Simulation summary

Within TASK, B on Si's site with added H near the interface of SiO2 on Si(001) (0.6 Å into the Si from interface 1) (remark: one site in one model; shallow levels aren't counted) is found to have a stable charge state throughout the Si band gap of 0.00 e.
interstitial oxygen near the interfaces of a HfO₂/SiO₂ bilayer dielectric on Si(110) (3.3 Å into the Si from interface 1, the upper (110) face of Si against SiO2, bonded to 2 Si at charge 0) was studied in HISS (remark: one site in one model; shallow levels aren't counted), where its stable charge state throughout the Si band gap equals 0.00 e.
Within r²SCAN, Zr on Si's site near the interface of Hf0.5Zr0.5O2/SiO2 on Si(001) (0.6 Å into amorphous Hf₀.₅Zr₀.₅O₂ from interface 3 (the second SiO₂/Hf₀.₅Zr₀.₅O₂ interface), site bonded to 4 O) (remark: one site in one model; shallow levels aren't counted) is found to have a stable charge state throughout the Si band gap of 0.00 e.
a Si vacancy near the interface of Si2N2O on Si(001) (2.1 Å into the Si from interface 2, at a site bonded to 4 Si) was studied in TASK (remark: one site in one model; shallow levels aren't counted), where its stable charge state throughout the Si band gap equals 0.00 e.
Within HISS, SH added to a Si dangling bond backed by two N and one O, near the interface between Si₄O₅N₂ and the (001) face of Si (d_int = 4.1 Å (in a-Si₄O₅N₂, from interface #1)) (remark: one site in one model; shallow levels aren't counted; a lower structure may be missing) is found to have a stable charge state throughout the Si band gap of 0.00 e.
interstitial H near the Si(001)/Al₂O₃ interface (0.8 Å into the Si from interface 1, the upper (001) face of Si against Al2O3, bonded to 1 O at charge +1, bonded to 1 Si at charge -1) was studied in HISS (remark: one site in one model; shallow levels aren't counted; its depth differs with its charge), where its stable charge state throughout the Si band gap equals 1 e.